Task: estimate the DFT (PBE) result for Bi2NiZr4 (space group I4/mcm).
Answer: density 8.59 g/cm³, energy relative to the most stable decomposition products 45 meV atom⁻¹, cohesion energy 5.34 eV atom⁻¹ and DOS at EF 1.00 per eV per atom

Task: estimate the r²SCAN+rVV10 result for AlHSe (space group C2/c).
Answer: formation enthalpy -0.60 eV atom⁻¹

Task: estimate the DD-r²SCANH with spin-orbit coupling result for Sc2PbS4 (space group Pnma).
Answer: offset of the lowest direct gap above the band gap computed with DD-r²SCANH 0.35 eV

As measured, SnBaAg2Se4 (I222) has a density of 5.88 g/cm³ (orthorhombic, calculated from X-ray cell).
Task: estimate the DFT (PBE) result for SnBaAg2Se4 (space group I222).
Answer: density 5.55 g/cm³, energy relative to the most stable decomposition products -30 meV atom⁻¹ and cohesion energy 3.32 eV atom⁻¹